r2SCAN+rVV10 with HSE06 band edges gives the H<sub>i</sub> defect in 3R-molybdenum sulfide selenide in R3m, No. 160 a unpaired electrons (charge +1) of 0.00, a unpaired electrons (charge 0) of 1 and a unpaired electrons (charge -1) of 0.00.